DFT results

crystal  symmetry  functional  result  expt.
CeIrIn  P-62m  PBE  magnetic moment 0.00 μB per atom  -
In5SbAs4  Imm2  r2SCAN  volume 29.8 Å³ per atom  -
TaV3Re4  Im-3m  r2SCAN  bulk modulus 300 GPa  -
manganese(II) iodide  Pnnm  r2SCAN+U  formation energy -0.80 eV per atom  MnI2 (P-3m1): formation enthalpy -59.3 kcal/mol (298 K)